formula & symmetry & system & method & remark & ρ$_{res}$ [μΩ·cm] & residual resistivity per unit defect concentration [μΩ cm per % of sites] \\
\hline
intermetallic Al$_{3}$Nb & I4/mmm & randomly located niobium vacancy defects (V_Nb), D0₂₂ structure, 12.0 defects per 100 lattice sites, i.e. 48% of the Nb sublattice, static lattice, directionally averaged & LDA + Kubo-Greenwood on PBEsol geometries & not checked against measurements; unreliable and perhaps mostly an artifact, as the method gives even the perfect crystal a sizable resistivity; the host has few or slow carriers, so it may be off severalfold; a cell changed shape, which a film might not allow & 171 & 14 \\
TiSi & Pnma & randomly placed Si atoms on Ti sites, 3.1 per 100 lattice sites, or 6% of the Ti sites, atoms at rest, averaged over directions & LDA + Kubo-Greenwood on PBEsol geometries & not checked against measurements; may be somewhat high, as the method gives the perfect crystal a resistivity too; the host has few or slow carriers, so it may be off severalfold & 138 & 44 \\
Ta & Im-3m & randomly distributed Al_Ta substitutional defects, defect-to-lattice-site ratio 12.0:100, frozen ions, orientationally averaged & r²SCAN + Kubo-Greenwood on PBEsol geometries & not checked against measurements & 61.5 & 5.1 \\
NbSi2 & P6222 & randomly placed Si atoms on Nb sites, 5.8 per 100 lattice sites, or 17% of the Nb sites, atoms at rest, averaged over directions & LDA + Kubo-Greenwood on PBEsol geometries & not checked against measurements; many defects may have changed form on relaxing & 188 & 32 \\
TaC & Fm-3m & randomly placed B atoms on C sites, 2.9 per 100 lattice sites, or 6% of the C sites, atoms at rest, averaged over directions & PBEsol + Kubo-Greenwood & not checked against measurements; the extrapolation to zero broadening is over 20% unsure & 2.0 & 0.69 \\
tungsten silicide (W$_{5}$Si$_{3}$) & I4/mcm & randomly located tungsten vacancy defects (V_W), mean over directions with stationary atoms, defect-to-lattice-site ratio 6.2:100, or 10% of the tungsten positions & LDA + Kubo-Greenwood on PBEsol geometries & not checked against measurements; spin-orbit coupling, which is left out, would probably raise it & 166 & 27 \\
RuAl & Pm-3m & randomly placed interstitial O atoms, 11.8 per 100 lattice sites, atoms at rest, averaged over directions & PBEsol + Kubo-Greenwood & not checked against measurements; over 15% unsure, as the sampled cells differ & 157 & 13 \\
Co & P63/mmc & randomly placed interstitial H atoms, 6.2 per 100 lattice sites, begun with parallel moments, atoms at rest, averaged over directions, two spin channels in parallel & PBEsol + Kubo-Greenwood & not checked against measurements; the extrapolation to zero broadening is over 20% unsure; may be somewhat high, as the method gives the perfect crystal a resistivity too; spin mixing could raise it; functionals differ widely on it & 5.6 & 0.90 \\